Calculated properties

BaSrLa2N2O2 (R3m), R3m order with 20% unlike pairs by DFT (r2SCAN) → energy per atom referenced to the R3m-ordered phase with 40% unlike pairs 0.977 meV per atom